First-principles data

tetragonal CdAg<sub>5</sub>In<sub>2</sub> [I4/mmm, No. 139] by GGA-PBEsol → formation energy from the elements 0.0 eV/atom
trigonal InGaNAs [P3m1, No. 156] by GGA-PBE → formation energy from the elements -0.1 eV/atom